DFT results

Zr<sub>2</sub>Pd<sub>9</sub>Sb (space group P4/mmm) / r²SCAN / average QTAIM charge of Zr: 1.82 e / average QTAIM charge of Pd: -0.46 e / average QTAIM charge of Sb: 0.50 e
La<sub>3</sub>Pt<sub>13</sub>B<sub>2</sub> (space group P6/mmm) / r²SCAN / average QTAIM charge of La: 1.76 e / average QTAIM charge of Pt: -0.45 e / average QTAIM charge of B: 0.28 e